At the DFT (r2SCAN) level, the (110) surface of TaW2Mo [Fm-3m] (9.0 Å film) shows an E_surf of 3.2 J/m2.

At the DFT (r2SCAN) level, the (100) surface plane of tetragonal NbSr2O4 [I4/mmm] (4.0 Å thick layer) shows an E_surf of 0.9 J/m2.

According to EAM (force field), the (0001) surface plane of trigonal Co9WTa2 [P-3m1] (18.6 Å thick layer) has an E_surf of 2.1 J/m2.

At the HISS level, the (110) surface plane of tetragonal AuV8 [I4/mmm] (12.5 Å thick layer) (remark: doubtful: it includes the strain energy of another functional's geometry) shows an E_surf of 3.2 J/m2.